Simulation summary

## ordered TiSn₀.₅Si₀.₅O₄ (space group I-4m2, No. 119)
HSEsol results
calculated band gap: 3.7 eV

## MnAu (space group Pm-3m, No. 221)
PBEsol results
remark: not the ground state
density of states within about 0.4 eV of the Fermi level: 0.641 states/eV per atom
spin polarisation near the Fermi level: -51.45 %
largest spin moment on one atom: 3.848 μB
measured: MnAu (distorted CsCl type, P4/mmm): ordered moment 3.5 μB (for Mn)